breakdown of SiH(CH3)3* into SiH(CH3)2* and CH3* on an Ru(0001) surface carrying a preadsorbed Si layer of 11.8 atoms per nm², 1.02 nm² cell
functional: RPBE//rev-vdW-DF2
remark: the barrier may be too high, as the path starts above the reactants' lowest state; counts from the reactant's rearranged layer; the top may be too high, as its layer is in a higher form than the reactant's
apparent activation energy relative to the gas-phase reactant: 1.86 eV

amorphous In-Zn mixed oxide with a molar In-to-Zn ratio of 1:1, O atom (neighbours Zn at 1.97 Å (which has 3 O), Zn at 2.03 Å (4 O), In at 2.13 Å (5 O), In at 2.22 Å (6 O); 2.93 Å from the defect) at an O vacancy (charge +1; the missing O was bonded to 1 In and 2 Zn; nearest metals Zn at 1.7 Å, Zn at 1.9 Å, In at 2.1 Å, Zn at 3.4 Å and Zn at 3.5 Å)
functional: HSE06 on r2SCAN geometries
remark: a learned potential made the glass; this form is never the stable one in HSE06
atomic s spin population ρ_s in the PAW sphere: 0.003 electrons
α minus β p-electron population in the atom's PAW sphere: 0.039 electrons

adsorbed SiI4 on the hydroxylated (-111) surface of monoclinic HfO2, with 2.3 terminal and 2.3 bridging OH groups per nm², coverage 0.76 per nm², reacted: split into SiI3 (on Hf and O) and I (on Hf), 1 I-Si bond opened
functional: ωB97M-V//r2SCAN+rVV10
remark: not checked against measurements; other products may be lower
reaction energy for chemisorption from the gas, with reaction at the surface (negative = exothermic): -2.85 eV

gaseous IrCp(CO)(SMe2)⁻, doublet, in loosely held pieces, anion of: carbonyl(cyclopentadienyl)(dimethyl sulfide)iridium
functional: ωB97X-D3(BJ)
remark: the ion is at best metastable
Hirshfeld charge on Ir: -0.13 e
Hirshfeld atomic spin population of iridium: 0.70

rock-salt TiN (space group Fm-3m), As on N's site next to a vacancy of N, in the lowest form on its migration path
functional: RPBE
remark: a rival form or path lies close; not checked against measurements
defect relaxation volume: 15.6 Å^3

a-Al2O3 with a surface OH coverage of 7.2 per nm², reaction O-H* + MoCl5 → O-MoCl4* + HCl at a full inhibitor layer of ethanol (bound by EtOH + OH* → C2H5O* + H2O; 5.4 per nm²), less one molecule per cell,, 1.11 nm² cell, gas at 10 Pa
functional: transition-state theory on r2SCAN+rVV10
remark: not checked against measurements; from a constrained structure, not a true saddle; one patch of a glass that a learned potential made; the slab has a lower form; with estimated vibrations
log10 of the pre-exponential factor for the reaction from the adsorbed state in s⁻¹ at 400 °C: 13.2
log10 of the forward rate constant from the adsorbed state (s⁻¹) at 400 °C: -0.2

bare Cu(111) slab, reaction HfCp(NMe2)3 → C11H22HfN3* + H* (by C-H scission; HfCp(NMe2)3 = (cyclopentadienyl)tris(dimethylamido)hafnium) at a full inhibitor layer of benzenethiol (bound by PhSH → C6H5S* + ½ H2; 5.4 per nm²), less one molecule per cell,, 1.48 nm² cell
functional: r2SCAN+rVV10
remark: a surface atom is drawn up, over an unknown barrier; an unconfirmed saddle
C–H distance of the forming or breaking bond in the activated complex: 2.17 Å
H–Cu distance of the forming or breaking bond in the activated complex: 1.57 Å
C–Cu distance of the forming or breaking bond in the activated complex: 3.53 Å

CH3CN adsorbed on Mo(110)
functional: optB88-vdW//rev-vdW-DF2
remark: the same calculation in rev-vdW-DF2 missed its lab check
E_ad (negative = bound): -3.10 eV
energy of formation from CH4(g), NH3(g) and H2(g): 0.19 eV